Computed values

InGa2Al2Sb5 in R3m, No. 160 by r²SCAN -> m_e* 0.04 mₑ
AgTlSe2 in R-3m, +1.2% biaxial strain in the (11-20) plane by GGA-PBEsol -> unit cell dimension a 4.037 Å, unit cell dimension c 19.63 Å, density ρ 8.562 g/cm^3, average nearest-neighbor distance 2.770 Å, shortest Se–X distance (X in the first shell) 2.713 Å, d_max from Se to its first coordination shell 2.965 Å
TiRu5Si4 in P4/mmm, No. 123 by GGA-PBEsol -> formation energy from the elements -0.73 eV atom⁻¹
Sr2Ag2AsPO8 in Amm2, No. 38, [010] axis strained uniaxially by -2% by r²SCAN -> cell volume per atom 14.5 Å^3/atom
molybdenum triboride in R-3m, No. 166, +1.6% (0001) biaxial strain by CHGNet 0.3.0 (machine-learned potential) (remark: without LO-TO splitting) -> maximum zone-center phonon frequency (no LO-TO splitting) 737 1/cm
solid hydrogen peroxide (HO) in P41212, at 6 GPa by r2SCAN+D3(BJ) -> lowest zone-center optical phonon frequency (negative if imaginary) 126.3 1/cm
silver hexafluorotantalate in R-3m, No. 166 by TASK (remark: doubtful) -> m_e* 2.22 mₑ
Ba3CaP4As4 in Cm, No. 8 by MACE-MPA-0 (machine-learned potential) (remark: doubtful: it relaxed to a cell whose proportions differ from the given one's by over 8%) -> formation energy from the elements -0.70 eV atom⁻¹
La2PdGa in Amm2, No. 38 by GGA-PBEsol -> formation energy from the elements -0.64 eV atom⁻¹
ScGaAl2O6 in R3m, No. 160 by r2SCAN+D3(BJ) -> cell volume per atom 10.0 Å^3/atom
Ga7N2P5 in R3m, No. 160 by GGA-PBEsol -> incompressibility 97 GPa
SnN3Cl in P2_1/m, No. 11 by HSE -> calculated lowest direct bandgap 3.061 eV